Computed values

r²SCAN run on amorphous In-Ga-Zn oxide (In:Ga:Zn = 1:3:6), Zn atom (with a share of the trapped electrons; neighbours O at 1.92, 2.17 and 2.19 Å; nearest metal Ga at 2.45 Å; 1.56 Å from the defect) at an O vacancy (charge 0; the missing O was bonded to 1 Ga and 2 Zn; nearest metals Zn at 1.6 Å, Ga at 1.6 Å, Zn at 2.2 Å, Zn at 2.6 Å and Ga at 3.3 Å) (remark: such values missed their lab check; a learned potential made the glass) finished: QCC C_Q for Zn-67 = -27.5 MHz, asymmetry ηQ of the quadrupole coupling tensor = 0.84